DFT results

CsNaPo (P4/nmm); GGA-PBEsol; n at 193 nm: 1.001; imaginary refractive index (193 nm): 1.316; long-wavelength index of refraction (isotropic average): 2.248
B1 Ir1 O3 (R-3c, no. 167); PET-OMat-S (machine-learned potential); second-order elastic constant C44: 129.7 GPa; Poisson's ratio (Hill): 0.289; speed of sound (longitudinal, polycrystalline): 6.553 km s⁻¹; speed of sound (shear waves, polycrystal): 3.568 km s⁻¹; θD from elastic constants: 560.5 K
Ir-Co compound Ir2Co5 (R-3m, no. 166), +0.75% biaxial strain in the (0001) plane; EV93; net magnetic moment μ: 1.38 μ_B/atom
A-La2O3, -2% uniaxial strain along [11-20]; GGA-PBEsol; minimum optical phonon frequency ω_min at the Γ point (imaginary modes negative): 103.1 cm^-1; mean high-frequency relative permittivity: 4.865; long-wavelength index of refraction (isotropic average): 2.206 [measured: unstrained La2O3 (P-3m1): electronic permittivity = 4 (from refractive index squared), refractive index = 2.03 (at 589 nm)]